a parallel bilayer of WSe2 sliding from AbA BcB to AbA CaC stacking, at -1% biaxial strain, sites lettered from the bottom, anions in capitals
functional: LDA
remark: not checked against measurements
C11 (2D, monolayer): 144.7 N/m
C12 (2D, monolayer): 24.9 N/m

a parallel bilayer of WS2 sliding from AbA BcB to AbA CaC stacking, under a vertical pressure of 8 GPa, sites lettered from the bottom, anions in capitals
functional: r²SCAN+rVV10
remark: not checked against measurements
C11 (2D, monolayer): 159.1 N/m
C12 (2D, monolayer): 35.3 N/m

monolayer α-In2Se3 (tetrahedral side down) sliding over monolayer α-In2Se3 (tetrahedral side up) from the AcBbA BcCaB to the AcBbA CaAbC configuration, under a normal load of 1 GPa, stacking sequence read from the bottom, uppercase = anion
functional: optB86b-vdW
remark: not checked against measurements
C11 (2D, monolayer): 67.0 N/m
C12 (2D, monolayer): 26.5 N/m

antiparallel bilayer ZrSe2 sliding from AbC AcB to AbC BaC stacking, under a normal load of 1 GPa, stacking sequence read from the bottom, uppercase = anion
functional: r²SCAN+rVV10
remark: not checked against measurements
C11 (2D, monolayer): 72.7 N/m
C12 (2D, monolayer): 13.8 N/m